Q: What does PBEsol + dilute-defect thermodynamics give for Al5W (P6_322, No. 182) (0.2 at.% W-rich) (remark: the same calculation in r2SCAN missed its lab check on diffusion in compounds; a lower path may exist)?
A: The Q_eff ∥ c (300 °C, W antisite-vacancy pair, formation + migration) is 3.16 eV.

Q: What does scalar-relativistic ωB97M-V give for a pair of neutral Ga and Zr atoms in vacuum (head-on approach along the lowest potential curve found, at the stated c.m. energy) (remark: not checked against measurements)?
A: The classical turning point at 1000 eV is 0.611 Å and the classical turning point at 3000 eV is 0.4314 Å.

Task: estimate the r2SCAN result for RuAl (Pm-3m, No. 221).
Answer: Bader charge of Ru (on the site beside 8 Al and 6 Ru) -2.04 e and Bader charge of Al (on the site beside 8 Ru and 6 Al) 2.04 e

Task: estimate the r2SCAN+rVV10 result for the etch step (*O)SiF3 + CF2(g) → SiF3-CF2-*O (CF2 inserting into the Si-O back bond; once the site has reacted with 1 HF) on F/SiO2(0001) (α-quartz, F coverage 9.7 nm⁻²) (1.44 nm² slab model) (remark: not checked against measurements).
Answer: reactant adsorption energy (negative if bound) -0.26 eV and ΔE (separated reactants → product) -0.65 eV